{"compound": "aqueous species Mn(HO₂)(H₂O)₅⁺", "system": "octahedral, sextet, ligand bound by 1 O, protonated at O; ligand, in any protonation state: peroxide", "method": "ωB97M-V/SMD//B3LYP-D4 with no outer waters", "HOMO energy [eV]": -8.532, "LUMO energy (may be a diffuse state) [eV]": 0.442, "continuum solvation energy [kJ/mol]": -368.1, "dipole moment (about the center of mass) [D]": 11.21}
{"compound": "clean GaAs(001)-β2(2×4)", "system": "reaction InCH3(g) → InCH3* (adsorption of a growth species), 2.55 nm² cell", "method": "HSE06-D3(BJ)//r2SCAN+rVV10", "remark": "not checked against measurements", "adsorption energy (negative if bound) [eV]": -2.15}
{"compound": "GaN (gallium mononitride)", "space_group": "P6₃mc", "system": "hexagonal wurtzite, hydrostatic expansion", "method": "PBEsol", "hydrostatic tensile stress (at 12% mean linear strain) [GPa]": 29.4, "hydrostatic tensile stress (at 12.5% mean linear strain) [GPa]": 29.5}
{"compound": "gaseous MoH3", "system": "name: molybdenum trihydride", "method": "ωB97X-D3(BJ)", "Mo-H distance (center to ligand) [Å]": 1.698, "H-Mo-H angle [degrees]": 108}
{"compound": "reaction Ti(CH3)2Cp2* → Ti(CH3)2(Cp)* + (Cp)* on Si-terminated C54-TiSi2(111)", "method": "optB88-vdW//rev-vdW-DF2", "remark": "the same calculation in rev-vdW-DF2 missed its lab check; a much lower path may exist; DFT didn't follow the whole path", "activation barrier from the adsorbed reactant [eV]": 1.14, "energy of the transition state relative to the gas-phase reactant [eV]": 0.33}
{"compound": "alpha-quartz silicon(IV) oxide", "space_group": "P3₂21", "system": "Al-for-Si substitution paired with interstitial Cu, charge -1, spin 1/2, about C2 symmetry, nucleus: Al with 4 O at 1.69 to 1.75 Å, part of the defect, 2.7 Å from the atom with the most spin", "method": "HSE06", "remark": "this charge is never the stable one", "quadrupole coupling eQVzz/h of ²⁷Al [MHz]": -7.76, "field-gradient asymmetry η": 0.83, "net spin on the atom (in its Voronoi cell) [electrons]": 0.001, "net d spin on the atom (in its PAW sphere) [electrons]": 0.001}
{"compound": "low-density non-crystalline InGaZnO₄ (mass density 4.75 g/cm³)", "system": "O atom (bonded to 1 In and 3 Zn; 3.55 Å from the defect) at interstitial H (charge -1; as H on metal; nearest metals Ga at 1.7 Å, Zn at 1.7 Å, Zn at 3.4 Å, In at 3.6 Å and Zn at 3.6 Å)", "method": "r²SCAN", "remark": "such values missed their lab check; a learned potential made the glass; usually not the lowest form at this charge; the sign means little, as η is near 1", "quadrupole coupling C_Q of ¹⁷O [MHz]": 2.98, "field-gradient asymmetry η": 0.96}
{"compound": "reaction Mo((CH3)3CN)2(N(CH3)2)2* → Mo((CH3)3CN)(N(CH3)2)2* + (CH3)3CN* on Mo(110) precovered with 4.6 NH per nm²", "system": "lateral cell area: 1.75 nm²", "method": "r2SCAN+rVV10//rev-vdW-DF2", "remark": "the same calculation in rev-vdW-DF2 missed its lab check on clean surfaces' barriers", "activation barrier from the adsorbed reactant [eV]": 0.63, "energy of the transition state relative to the gas-phase reactant [eV]": -3.35, "energy of the transition state less that on the clean surface, both relative to the gas [eV]": 1.47}
{"compound": "tetragonal ZrO₂:Ge (P42/nmc, Ge at 6.25% of cations)", "system": "coherent with the (001) plane of the polar phase at -2% biaxial strain, in its own most stable orientation, one SQS supercell (Zr₃₀Ge₂O₆₄)", "method": "LDA", "remark": "not checked against measurements", "theoretical band gap (counting any defect levels) [eV]": 4.08}
{"compound": "protolytic elimination of HCl from TaCl₅ + N₂H₄ to form Ta(NH₂NH)Cl₄ in the gas phase", "method": "transition-state theory with Eckart tunneling on r2SCAN-D4//ωB97X-D3(BJ)", "remark": "the same calculation in ωB97M-V missed its lab check on rates; overstated, as the saddle lies below the reactants", "log10 of the rate constant in cm³ molecule⁻¹ s⁻¹ (100 °C, high-pressure limit)": -14.0, "log10 of the rate constant in cm³ molecule⁻¹ s⁻¹ (200 °C, high-pressure limit)": -14.2, "log10 of the rate constant in cm³ molecule⁻¹ s⁻¹ (300 °C, high-pressure limit)": -14.4, "log10 of the rate constant in cm³ molecule⁻¹ s⁻¹ (400 °C, high-pressure limit)": -14.5}
{"compound": "rhombohedral Sb2Te3", "space_group": "R-3m", "system": "interstitial As", "method": "r2SCAN+rVV10 with HSE06 band edges + a hydrogenic model with r2SCAN's band mass", "remark": "an unsure finite-size correction; a lower state may be missing; spin-orbit coupling matters here, and is left out; this method missed its lab check", "transition level above valence band (0/-1) [eV]": 0.00, "transition level below conduction band (0/-1) [eV]": 0.43}
{"compound": "amorphous Al2O3 with 7.2 OH per nm²", "system": "reaction O-H* + RuCpEt(CO)2 → O-RuEt(CO)2* + CpH (RuCpEt(CO)2 = dicarbonyl(cyclopentadienyl)(ethyl)ruthenium), 1.11 nm² cell", "method": "r2SCAN+rVV10", "remark": "this method missed its lab check on barriers; a higher saddle may lie on the way; one patch of a glass that a learned potential made; the slab has a lower form", "transition-state energy (relative to the separated reactants) [eV]": 0.29}
{"compound": "HNEtMe adsorbed on bare Ge(100), with buckled dimers (p(2×2))", "system": "coverage 0.78 per nm², intact", "method": "rev-vdW-DF2//r2SCAN+rVV10", "remark": "the same calculation in r2SCAN+rVV10 missed its lab check", "adsorption energy (negative if bound) [eV]": -1.37}
{"compound": "substitutional fluorine impurity (F_O) in amorphous In-Ga-Zn-O of composition In:Ga:Zn = 1:1:2", "system": "on a threefold O site with Ga (1.86, 1.88 Å) and Zn (1.99 Å) neighbors in the defect-free host, Fermi energy at the conduction band edge, with respect to ½F₂ and ½O₂", "method": "r²SCAN", "remark": "a learned potential made the glass; not checked against measurements; one site in one model; the ion has left its site, so it's more like an interstitial near a neutral vacancy; includes a lasting rearrangement of the glass", "formation energy (charge -1) [eV]": 0.49}
{"compound": "amorphous ternary oxide containing indium and zinc in a mole ratio of 1 to 2", "system": "Zn atom (neighbours O at 1.93, 1.97 and 1.99 Å; H at 1.60 Å; nearest metal In at 2.82 Å; 1.6 Å from the defect) at interstitial H (charge -1; as H on metal; nearest metals Zn at 1.6 Å, In at 2.0 Å, Zn at 2.3 Å, Zn at 2.8 Å and In at 3.3 Å)", "method": "HSE06 on r2SCAN geometries", "remark": "such values missed their lab check; a learned potential made the glass; usually not the lowest form at this charge", "quadrupole coupling C_Q of ⁶⁷Zn [MHz]": 16.5, "field-gradient asymmetry η": 0.88}
{"compound": "polar orthorhombic ZrO₂ (space group 29) with cation-site Sc at 6.25% and compensating O vacancies on 1.56% of the O sublattice", "system": "coherent with the (001) plane of the polar phase at -3% biaxial strain, in its own most stable orientation, one SQS supercell (Zr₃₀Sc₂O₆₃)", "method": "r²SCAN", "remark": "not checked against measurements", "shortest edge of the pseudocubic cell [Å]": 4.919, "middle edge of the pseudocubic cell [Å]": 5.118, "longest edge of the pseudocubic cell [Å]": 5.337}
{"compound": "additional aluminum atom in the amorphous Ti₄₂C₁₇N₄₁ matrix", "system": "initially placed in the largest voids and relaxed, averaged over sites", "method": "r²SCAN", "remark": "a learned potential made the glass", "Bader charge of Al (at the easiest hop's saddle) [e]": 2.12, "Bader volume of Al (at the easiest hop's saddle) [Å³]": 6.8, "magnetic moment of Al (at the easiest hop's saddle) [μB]": 0.0, "distance from Al to its nearest atom (at the easiest hop's saddle) [Å]": 1.85}
{"compound": "ordered InAs₀.₂₅P₀.₇₅", "space_group": "P4̄3m", "system": "interstitial F, ordered phase of the alloy", "method": "HSE06", "distance from the F atom to its nearest neighbour, P (charge +1) [Å]": 1.70, "distance from the F atom to its nearest neighbour, In (charge -1) [Å]": 2.38}
{"compound": "reaction RuHCl(g) + e⁻ → RuH⁻(g) + Cl(g)", "method": "PBE0-D3(BJ)//ωB97X-D3(BJ)", "remark": "not checked against measurements; a ground state's spin is unsure", "thermochemical threshold energy at 0 K [eV]": 2.89}
{"compound": "O₂Si-back-bonded Si dangling bond near the SiO₂/Si(111) interface", "system": "1.4 Å into the amorphous SiO2 from interface 1, total charge 0, reaction: Si• + NH3 → Si-NH2 + H", "method": "HISS", "remark": "one path at one site in one model; the released atom ends up bonded, not free; an end point may not be fully relaxed; more than one step, with one saddle converged; not checked against measurements", "forward barrier [eV]": 0.17}
{"compound": "thermal ALD of RhSi on Si-terminated MnP-type RhSi(011) (axes b < a < c) from RhF6, then SiH2I2", "system": "doses: 10 Pa for 2 s then 100 Pa for 10 s, with 5 s purges", "method": "a mean-field microkinetic model on r2SCAN+rVV10//rev-vdW-DF2 (worse than guessing on published processes)", "remark": "this model missed its lab check; some by-products' volatility is assumed; saturation is unsure, as dense layers rebuild the surface; self-limited growth, off the film's composition; not yet steady", "net Rh growth per cycle (300 °C) [atoms/nm²]": 0.25, "net Si growth per cycle (300 °C) [atoms/nm²]": 0.00}
{"compound": "amorphous ternary oxide containing gallium and zinc in a mole ratio of 2 to 1", "system": "O atom (bonded to 2 Ga and 2 Zn; 2.98 Å from the defect) at an O vacancy holding one H (charge -1; as H on metal; the missing O was bonded to 2 Ga and 1 Zn; nearest metals Ga at 1.3 Å, Ga at 2.0 Å, Zn at 2.1 Å, Ga at 3.1 Å and Ga at 3.3 Å)", "method": "HSE06 on r2SCAN geometries", "remark": "such values missed their lab check; a learned potential made the glass; metals trap two of the electrons, and in HSE06 such forms are almost never as stable as charge +1", "quadrupole coupling C_Q of ¹⁷O [MHz]": -2.74}
{"compound": "diamond cubic elemental silicon", "space_group": "Fd3̄m", "system": "interstitial As, most stable configuration of each charge state", "method": "HSE06", "relaxation volume (charge 0) [Å³]": 19.3, "slope of the formation energy with tensile biaxial strain in the (001) plane (charge 0, minimum over orientations) [meV/%]": -153, "slope of the formation energy with tensile biaxial strain in the (001) plane (charge 0, maximum over orientations) [meV/%]": -147, "slope of the formation energy with tensile strain under uniaxial stress along [110] (charge 0, minimum over orientations) [meV/%]": -159, "slope of the formation energy with tensile strain under uniaxial stress along [110] (charge 0, maximum over orientations) [meV/%]": 16}
{"compound": "additional molybdenum atom in the amorphous Si₄O₅N₂ matrix", "system": "q = +1, mean over supercells", "method": "r2SCAN+rVV10 on r2SCAN geometries", "remark": "not checked against measurements; a learned potential made the glass; a saddle is unconfirmed; an electronic state is unsure", "barrier to migrate 10 Å from its lowest site [eV]": 2.45}